| compound | symmetry | system | functional | remark | result |
|---|---|---|---|---|---|
| α-cristobalite SiO2(101) with 4.9 OCH3 per nm² | - | etch step (*O)3Si(OCH3) + HF(g) + H2O(g) → (*O)2SiF(OCH3) + *OH + H2O(g) (HF breaking the Si-O back bond, with H2O as the proton's relay), 1.63 nm² cell | r2SCAN+rVV10 | charges from the smooth valence density | Bader charge of the reacting Si atom at the transition state 3.25 e; Bader charge of the reacting F atom at the transition state -0.83 e |
| AlH2Cl adsorbed on Al-terminated D023-ZrAl3(110) | - | - | detailed balance with unit sticking on r2SCAN+rVV10//rev-vdW-DF2 | the same calculation in rev-vdW-DF2 missed its lab check on binding energies | log10(k_des/s⁻¹) at 200 °C -7.8; log10(k_des/s⁻¹) at 300 °C -3.5; log10(k_des/s⁻¹) at 400 °C -0.6 |
| amorphous indium gallium zinc oxide with an atomic ratio of In:Ga:Zn = 3:2:1 | - | O atom (bonded to 2 In and 2 Ga at 1.89 to 2.31 Å), defect-free, quenched sample 6 | r2SCAN with semicore states | such values missed their lab check; a learned potential made the glass | NQCC C_Q for ¹⁷O 2.37 MHz |
| amorphous In-Ga-Zn oxide (In:Ga:Zn = 1:1:2) | - | O atom (bonded to 1 In, 1 Ga and 2 Zn; 3.88 Å from the defect) at an O vacancy holding one H (charge +1; as H on metal; the missing O was bonded to 2 Ga and 1 Zn; nearest metals Ga at 1.8 Å, Zn at 2.2 Å, Ga at 2.9 Å, Zn at 3.1 Å and Zn at 3.2 Å) | HSE06 on r2SCAN geometries | such values missed their lab check; a learned potential made the glass; includes a lasting rearrangement of the glass | NQCC C_Q for ¹⁷O 5.24 MHz |
| Al(C₂H₅)₃* → Al(C₂H₅)₂* + C₂H₅* on the (110) face of RhAl, Al/Rh-terminated, with 3.0 PF₃ nm⁻² preadsorbed | - | 1.01 nm² cell | rev-vdW-DF2 | this method missed its lab check on clean surfaces' barriers; a bond is so stretched that an adsorbate may be little more than its pieces; the layer rearranges into a higher form than its reference, and a lower one may exist; an adsorbed state may be short-lived; it may split as it lands | activation barrier relative to the adsorbed reactant 0.22 eV |
| magnesium monoxide | - | sodium–hydrogen complex (Na_{Mg}–Hᵢ), charge 0, atom: O with 1 H at 0.97 Å, 5 Mg at 2.09 to 2.29 Å and 1 Na at 2.35 Å, 1.0 Å from the defect | PBEsol ΔSCF on r2SCAN geometries | such values missed their lab check | ΔBE(O 1s) vs. defect-free bulk 2.55 eV |
| gallium mononitride | - | zinc–vacancy complex (Zn_{Ga}–V_{N}), charge +1, spin 1/2, about Cs symmetry, nucleus: Ga with 4 N at 1.93 to 1.99 Å, 6.24 Å from the atom with the most spin | PBEsol on HSE06 geometries | this charge is never the stable one | ⁶⁹Ga quadrupolar coupling constant CQ 12.6 MHz; net spin within the atom's Voronoi cell 0.004 electrons |
| cubic La2O3 | Ia-3 | interstitial Pd, in the growth that favours it most, with chemical potentials relative to the elements of 0 eV for Pd | r2SCAN with HSE06 band edges | a lower state may be missing; not checked against measurements | formation energy for EF in the middle of the band gap 2.21 eV |
| Ni₂Al₃ | P-3m1 | fluorine interstitial migration | r2SCAN+rVV10 on rescaled r2SCAN geometries | not checked against measurements; the barrier within one plane is at rougher settings; one hop wasn't confirmed by a DFT saddle, so a barrier may be higher; reaching this path from the most stable site may cost more | migration energy Em within the (001) plane excluding ZPE 1.16 eV; activation energy for migration in the (001) plane including r2SCAN zero-point energy 1.13 eV |
| the aqueous cleavage of the Si-N bond of Si(NH2)(OH)2-NH2 (a cluster model of silicon nitride) by HO2⁻ (keeping its O-O bond) | - | 3 further explicit waters, etchant at 1 mol/L, an alternative to the lowest path found, associative path | r2SCAN-D4/SMD//B3LYP-D4 | this method missed its lab check; ωB97M-V's Si-N barriers are far below those from measured etch rates | free energy of activation ΔG_act (25 °C, max. rise from reactants or any prior minimum) 29.5 kJ mol⁻¹ |
| amorphous As₂Se₃ network | - | reaction As-Se + H2 → As-H + H-Se of one molecule with one As-Se bond, mean over 3 typical bonds | r2SCAN on r2SCAN+rVV10 geometries | barely checked against measurements; a learned potential made the glass; probably about 0.2 eV too low, to judge by coupled cluster on molecules; many such bonds gave no path; at some sites the attacked bond doesn't fully break | E(TS) − E(free molecule) − E(empty glass) 1.82 eV; activation energy Ea from the lowest-energy pre-reaction state at the bond 1.35 eV |
| amorphous indium gallium zinc oxide with an atomic ratio of In:Ga:Zn = 1:4:1 | - | O atom (neighbours Ga at 1.85 Å (which has 4 O), Ga at 1.91 Å (5 O), Ga at 2.05 Å (5 O); 2.34 Å from the defect) at an O vacancy (charge +2; the missing O was bonded to 1 In and 2 Ga; nearest metals Ga at 2.1 Å, Ga at 2.3 Å, Ga at 2.5 Å, In at 2.9 Å and Ga at 2.9 Å) | r2SCAN with half a core hole | such values missed their lab check; a learned potential made the glass | chemical shift of the O K absorption edge onset vs. the same atom with the defect absent -0.79 eV; O K-edge absorption centroid shift relative to the same atom without the defect -0.30 eV |